Calculated properties

LDA predicts that ordered Sn1.5Si0.5Pb3 (#160) has a ΔHf of 0.2 eV atom⁻¹.
LAK gives Zn4OSe3 (#160) (remark: doubtful: it includes the strain energy of another functional's geometry) a ΔHf of -0.9 eV atom⁻¹.
GGA-PBE predicts that CuRuSeTe (R3m) (remark: doubtful: it includes the strain energy of another functional's geometry) has a ΔHf of 0.2 eV atom⁻¹.
rev-vdW-DF2 gives AgGaO2 (#123) a ΔHf of -0.8 eV atom⁻¹.
GGA-PBE gives NiPb3P4 (#121) (remark: doubtful: it includes the strain energy of another functional's geometry) a ΔHf of 0.1 eV atom⁻¹.
PBEsol+D3 gives Li2CdSnS4 (#121) a ΔHf of -1.0 eV atom⁻¹.
PET-OMAD-S (machine-learned potential) gives ordered Ta0.5Nb0.5N (#44) a ΔHf of -1.4 eV atom⁻¹.
GGA-PBE gives La2Y2Al2O9 (#156) a ΔHf of -2.9 eV atom⁻¹.
GGA-PBE gives NbVO4 (#10) (remark: not the ground state) a ΔHf of -2.5 eV atom⁻¹.
r²SCAN gives Mo2CoNi2 (#107) (remark: doubtful: it includes the strain energy of another functional's geometry) a ΔHf of 0.1 eV atom⁻¹.
GGA-PBEsol predicts that TiSiO4 (Pmc21) has a ΔHf of -3.0 eV atom⁻¹.
Experiment gives HgTe (F-43m) a formation enthalpy of -7.6 kcal/mol (298 K). r²SCAN predicts that zinc-blende HgTe has a ΔHf of -0.2 eV atom⁻¹.
PET-MAD-S 1.6 (machine-learned potential) gives GeSi5 (#119) a ΔHf of 0.0 eV atom⁻¹.
LDA gives HgAu2N (#123) (remark: doubtful: it includes the strain energy of another functional's geometry) a ΔHf of 0.9 eV atom⁻¹.
r²SCAN gives TaNbMo2C2 (P3m1) a ΔHf of -0.4 eV atom⁻¹.
PBE+D3(BJ) predicts that beta-Sn3N4 (P63/m) (remark: doubtful: it includes the strain energy of another functional's geometry) has a ΔHf of 0.2 eV atom⁻¹.